PBEsol on r2SCAN geometries gives the model's only Al atom bonded to four O and one Ru in the amorphous Al2O3 in a stack of Al<sub>2</sub>O<sub>3</sub> (amorphous) between the (0001) faces of two ruthenium electrodes (remark: atoms' shifts narrowly missed their lab check; one small model of the interface; the stack has a lower, rebuilt form; the shift's zero is unsure by a few tenths of an eV; the frozen core made Al's shifts 12% off in test molecules) an initial-state Al 2p binding-energy shift (relative to the mean line 3 to 5.5 Å from the metal in the amorphous Al2O3) of -0.07 eV.
PBEsol on r2SCAN geometries predicts that the model's only Al atom bonded to eight Ti in the electrode in a stack of amorphous HfO2 between Ti3AlC(001) electrodes (remark: atoms' shifts narrowly missed their lab check; one small model of the interface; the stack's own moments are left out; the frozen core made Al's shifts 12% off in test molecules) has an Al 2p binding-energy shift without final-state screening, taking the mean line inside the electrode as zero of -0.18 eV.